{"formula": "a-SiO2 slab with 4.1 surface OH per nm²", "case": "WCl5 adsorbed on a full inhibitor layer of acetic acid (bound by AcOH + OH* → C2H3O2* + H2O; 3.4 per nm²), less one molecule per cell,, slab cell with a surface area of 1.45 nm²", "xc": "HSE06-D3(BJ)//r2SCAN+rVV10", "remark": "not checked against measurements; one patch of a glass that a learned potential made; the slab has a lower form", "molecular adsorption energy (negative if bound) [eV]": -1.27}